According to r2SCAN+rVV10, P-3m1 Sb2Te(0001) on F-43m BAs(111)B has a minimum interfacial distance of 2.17 Å and an interface dipole Δ of -0.39 eV. At the r2SCAN+rVV10 level, an orthorhombic Mo2C(010)/tetragonal AlInAs2(100) [zincblende (110)] stack shows a minimum interfacial distance of 1.97 Å and an interface dipole Δ of -0.17 eV. At the r2SCAN+rVV10 level, a monoclinic NbSe3(001)/monoclinic LuNbO4(010) stack shows a minimum interfacial distance of 2.79 Å and an interface dipole Δ of -0.13 eV. According to r2SCAN+rVV10, a hexagonal CuS(0001)/cubic CdTe(110) stack has a minimum interfacial distance of 2.63 Å and an interface dipole Δ of 0.62 eV. At the r2SCAN+rVV10 level, a tetragonal NbAs(001)/monoclinic SrGeO3(10-1) stack shows a minimum interfacial distance of 2.30 Å and an interface dipole Δ of 0.43 eV. At the r2SCAN+rVV10 level, a hexagonal CuS(0001)/trigonal Hf2N2S(0001) stack shows a minimum interfacial distance of 2.01 Å and an interface dipole Δ of 0.06 eV. At the r2SCAN+rVV10 level, a cubic Ba3SnO(110)/trigonal SiO2(10-10) stack shows a minimum interfacial distance of 2.09 Å. At the r2SCAN+rVV10 level, R3m NiS(11-20) on I41/amd GdVO4(110) shows a minimum interfacial distance of 2.09 Å and an interface dipole Δ of 0.13 eV. According to r2SCAN+rVV10, a tetragonal NbAs(001)/cubic Cu3TaSe4(100) stack has a minimum interfacial distance of 3.36 Å and an interface dipole Δ of 0.06 eV. At the r2SCAN+rVV10 level, a cubic LaSb(100)/cubic spinel ZnAl2S4(100) stack shows a minimum interfacial distance of 2.50 Å and an interface dipole Δ of -0.68 eV. According to r2SCAN+rVV10, an orthorhombic Mo2C(010)/mullite-type Bi2Al4O9(001) stack has a minimum interfacial distance of 1.91 Å and an interface dipole Δ of 0.76 eV. At the r2SCAN+rVV10 level, a rhombohedral NiS(11-20)/orthorhombic MgSiN2(010) stack shows a minimum interfacial distance of 1.70 Å and an interface dipole Δ of 0.69 eV. At the r2SCAN+rVV10 level, an orthorhombic Mo2C(010)/orthorhombic perovskite YScO3(110) stack shows a minimum interfacial distance of 1.99 Å and an interface dipole Δ of 0.57 eV. At the r2SCAN+rVV10 level, R3m NiS(11-20) on Pnnm RuP2(010) shows a minimum interfacial distance of 2.11 Å and an interface dipole Δ of 0.32 eV. According to r2SCAN+rVV10, Immm CsS(010) on Fd-3m C(111) has a minimum interfacial distance of 3.10 Å. According to r2SCAN+rVV10, a zinc-blende BN(100)/tetragonal AlGaAs2(001) [zincblende (100)] stack has a minimum interfacial distance of 1.81 Å. At the r2SCAN+rVV10 level, P21/m MoTe2(001) on Cc Ga2S3(010) shows a minimum interfacial distance of 3.47 Å and an interface dipole Δ of -0.17 eV. At the r2SCAN+rVV10 level, I41md NbAs(001) on P-3m1 BaMg2Bi2(0001) shows a minimum interfacial distance of 2.69 Å. According to r2SCAN+rVV10, a tetragonal Ba2TiSi2O8(100)/cubic C(111) stack has a minimum interfacial distance of 2.82 Å. At the r2SCAN+rVV10 level, a Fe2P-type Pd2Si(10-10)/cubic GaAs(110) stack shows a minimum interfacial distance of 2.46 Å and an interface dipole Δ of 0.05 eV. At the r2SCAN+rVV10 level, a tetragonal TiAl(110)/cubic Rb3AuO(100) stack shows a minimum interfacial distance of 1.77 Å. According to r2SCAN+rVV10, a monoclinic TaSe3(10-1)/TaN(11-20) [P-62m] stack (remark: this method missed its lab check) has a minimum interfacial distance of 3.08 Å and a Φ(film) − Φ(substrate) of 0.10 eV. At the r2SCAN+rVV10 level, R-3 ZnGeO3(0001) on Fd-3m C(111) shows a minimum interfacial distance of 2.45 Å. According to r2SCAN+rVV10, P63mc PbI2(0001) [4H polytype] on Cmc21 SrBi2Ta2O9(100) has a minimum interfacial distance of 3.34 Å.